Calculated properties

| Crystal | Symmetry | Functional | Result |
|---|---|---|---|
| Ti₇Nb₃ | Immm | r2SCAN | resistivity times mean free path along worst axis 14.1 ×10⁻¹⁶ Ω m²; spin polarisation of current 5 % |
| Ba₃Ag₃In₈ | C2/m | r2SCAN | resistivity times mean free path along worst axis 31.7 ×10⁻¹⁶ Ω m² |
| Mg₃Ag₁₂Al | P4/mmm | r2SCAN | resistivity times mean free path along worst axis 11.1 ×10⁻¹⁶ Ω m² |
| SrMgIn2Ga | I-4m2 | r2SCAN | resistivity times mean free path along worst axis 46.8 ×10⁻¹⁶ Ω m² |
| MnPd4Cu2Te | R-3m | r2SCAN | resistivity times mean free path along worst axis 65.6 ×10⁻¹⁶ Ω m² |
| Sr2Ni5Cu5 | Pmmm | r2SCAN | resistivity times mean free path along worst axis 17.7 ×10⁻¹⁶ Ω m²; spin polarisation of current 26 % |
| YMg₄Ag₂ | P4₂/mnm | r2SCAN | resistivity times mean free path along worst axis 16.1 ×10⁻¹⁶ Ω m² |
| YRh₂Si₂ | I4/mmm | r2SCAN | resistivity times mean free path along worst axis 19.0 ×10⁻¹⁶ Ω m² |